DFT results

The reaction O-H* + GaMe3 → O-GaMe2* + CH4 (first ligand exchange) on amorphous SiO2 with 4.1 OH per nm² (1.45 nm² cell) was studied in HSE06-D3(BJ)//r2SCAN+rVV10 with a CCSD(T) cluster correction (remark: not checked against measurements; one patch of a glass that a learned potential made), where its adsorption energy prior to reaction (negative values indicate binding) equals -0.79 eV, its ΔE_rxn (separated reactants → separated products) equals -1.70 eV, its energy change on going from infinitely separated reactants to surface-bound products, before any desorb equals -1.79 eV and its volatile by-product desorption energy equals 0.09 eV.
The reaction BH3(g) + H* → BH2* + H2(g) (exchange with a surface group; the two bonds swap partners) at a surface Si atom on hydrogen-passivated silicon (111) surface (1.15 nm² surface cell) was studied in rev-vdW-DF2//r2SCAN+rVV10 (remark: not checked against measurements), where its adsorption energy prior to reaction, negative for binding equals -0.79 eV and its ΔE_rxn from the separated reactants to the separated products equals -0.04 eV.